First-principles data

PET-OMat-S (machine-learned potential) gives Al4AsGaP4 [Imm2, #44] a volume per atom of 21.4 Å³ per atom.

HSE06 gives the (100) surface of KEuPdO3 [C2/m] (18.9 Å film) a highest spin moment of any atom of 6.020 μB.